Calculated properties

formula	space group	case	theory	remark	maximum zone-center phonon frequency (no LO-TO splitting) [cm^-1]	observed
CaWO4	P2/c	-0.8% biaxial strain in the (100) plane	PBEsol	without LO-TO splitting	892	unstrained CaWO4 (scheelite, I41/a): highest zone-centre phonon 912 cm⁻¹ (single crystal, Raman, Ag mode)
MgBe2SeS2	Cc, #9	-2.4% uniaxial strain along [001]	SG4	without LO-TO splitting	574	-